We ran PBE0 on GaAl3P2Sb2 (P-4m2) and found that its theoretical band gap is 2.20 eV. We ran RPBE on rhombohedral magnesium mercury selenide MgHgSe<sub>2</sub> (#160) (remark: without LO-TO splitting) and found that its top optical phonon is 251 cm⁻¹. When orthorhombic hafnium zirconium niobium nitride Hf<sub>2</sub>ZrNbN<sub>4</sub> (#65) is calculated with r2SCAN, the lattice constant a is 6.376 Å, the lattice constant b is 9.034 Å, the lattice constant c is 3.191 Å, the density is 10.79 g/cm³, the mean distance to the nearest neighbour is 2.253 Å and the shortest distance from N to its first shell of neighbours is 2.251 Å. When CdSnP2 (I-42d) is measured, the Debye temperature is 264 K (chalcopyrite). We ran PET-OMAD-S (machine-learned potential) on chalcopyrite CdSnP<sub>2</sub> (#122) and found that its elastic constant C44 is 41.15 GPa, its Poisson's ratio (Hill average) is 0.286, its longitudinal speed of sound in a polycrystal is 4.559 km/s, its transverse speed of sound in a polycrystal is 2.494 km/s and its elastic Debye temperature is 283.0 K. When O3-NaTiO2 (R-3m) is calculated with MACE-MPA-0 (machine-learned potential), the lowest optical phonon at the zone centre (negative if imaginary) is 172.7 cm⁻¹. When tetragonal Fe<sub>2</sub>Co<sub>3</sub>Pt<sub>3</sub> intermetallic (#115) (under uniaxial strain of -2.4% in the [001] direction) is calculated with EAM (force field), the energy relative to the unstrained cell is 1.358 meV/atom and the uniaxial stress, positive in tension is -1.327 GPa. We ran BLYP on ScLaBiRuO6 (R3) (remark: doubtful: it includes the strain energy of another functional's geometry) and found that its energy of formation is -2.28 eV per atom. We ran PBEsol on rhombohedral IrRhCo<sub>2</sub> intermetallic (#166) (sheared by +1.5% between the [0001] and [1-100] axes) and found that its mean distance to the nearest neighbour is 2.553 Å, its shortest distance from Rh to its first shell of neighbours is 2.550 Å and its longest distance from Rh to its first shell of neighbours is 2.620 Å. When hexagonal SbVSe<sub>4</sub> (#187) (+2% (0001) biaxial strain, out-of-plane dimension fixed) is calculated with LDA, the density of states within about 0.2 eV of the Fermi level is 0.501 states/eV per atom, the spin polarisation near the Fermi level is -21.88 % and the largest spin moment on one atom is 1.198 μB. We ran PET-MAD-S 1.6 (machine-learned potential) on orthorhombic Ga<sub>3</sub>PAsSb (#44) (remark: without LO-TO splitting) and found that its top optical phonon is 335 cm⁻¹. We ran PBEsol on Sr2HfZrO6 (P4/mmm) (on the lattice of Sr2HfTiO6) (remark: doubtful) and found that its hole mass (harmonic mean over directions) is 1.164 m_e. When a two-dimensional crystal of BiInSb<sub>4</sub>Te<sub>9</sub> (strained -1.6% along both in-plane axes) is calculated with PBE (remark: doubtful: the k-points may have missed a band edge, or a crossing of bands), the ionization potential is 4.69 eV. We ran r2SCAN on tetragonal calcium manganese fluoride CaMnF<sub>4</sub> (#140) (biaxial ε<sub>∥</sub> = +1.2%, (001) plane) and found that its largest spin moment on one atom is 4.212 μB. When MgCuO₂ (P3m1) is calculated with PBE, the density of states within about 0.2 eV of the Fermi level is 0.601 states/eV per atom, the spin polarisation near the Fermi level is -38.36 % and the largest spin moment on one atom is 0.467 μB. We ran PBEsol on hexagonal iridium cobalt germanide IrCoGe (#194) (P = 12 GPa) and found that its volume is 12.1 Å³ per atom. When orthorhombic barium bismuth tantalum oxide Ba<sub>2</sub>BiTaO<sub>6</sub> (#25) is calculated with vdW-DF-C09 (remark: doubtful: it includes the strain energy of another functional's geometry), the energy of formation is -2.69 eV per atom. When 2H-SnS<sub>2</sub> (under uniaxial strain of -1% in the [1-100] direction) is calculated with PBEsol+D3, the energy relative to the unstrained cell is 0.822 meV/atom and the uniaxial stress, positive in tension is -1.220 GPa. We ran PBEsol on AuAg9In2 (P4/mmm) (+2.4% biaxial strain in the (100) plane) and found that its theoretical band gap is 0.00 eV. We ran SevenNet-0 (machine-learned potential) on CdZn3O4 (Cm) (remark: without LO-TO splitting) and found that its top optical phonon is 509 cm⁻¹. We ran r2SCAN on PtMnSi (F-43m) and found that its density of states within about 0.2 eV of the Fermi level is 0.470 states/eV per atom, its mean Fermi velocity is 6.161 10⁵ m/s, its spin polarisation near the Fermi level is -3.17 % and its largest spin moment on one atom is 3.767 μB. When tetragonal BaSrSbCl (#123) (at the lattice parameters of BaSrAsCl) is calculated with r2SCAN, the theoretical band gap is 0.00 eV. When rhombohedral Al<sub>2</sub>AsSb (#160) (biaxial ε<sub>∥</sub> = -2%, (11-20) plane) is calculated with PBEsol+D3(BJ), the volume is 25.0 Å³ per atom. When FeNiB2 (Pmn21) is calculated with PBE (remark: doubtful), the density of states within about 0.2 eV of the Fermi level is 0.381 states/eV per atom. When rhombohedral iron scandium indium sulfide Fe<sub>2</sub>ScIn<sub>3</sub>S<sub>8</sub> (#166) (biaxial ε<sub>∥</sub> = -0.75%, (0001) plane) is calculated with PBE, the strain normal to the (0001) plane is 0.649 %.